We ran PBEsol on TiSiC2 (R3m, No. 160) and found that its a is 3.170 Å, its unit-cell edge length c is 15.99 Å, its ρ is 3.580 g/cm³, its mean nearest-neighbor separation is 1.928 Å, its shortest Si–X distance (X in the first shell) is 1.901 Å and its distance from Si to its farthest first-shell neighbor is 1.919 Å.